Calculations on an ordered alloy with C on 1 of 8 N sites in TiN (Fm-3m) (neutral Ti8N7C cell of symmetry Fm-3m, in tension along [100], other stresses relaxed) with DFT-r2SCAN yield a Ti-N bond length (most elongated bond of this type) under a tensile strain of 0% of 2.143 Å, a Ti-N bond length (most elongated bond of this type) under a tensile strain of 1% of 2.172 Å, a Ti-N bond length (most elongated bond of this type) under a tensile strain of 2.5% of 2.217 Å, a Ti-N bond length (most elongated bond of this type) under a tensile strain of 5% of 2.303 Å, a Ti-N bond length (most elongated bond of this type) under a tensile strain of 7.5% of 2.397 Å and a Ti-N bond length (most elongated bond of this type) under a tensile strain of 10% of 2.501 Å.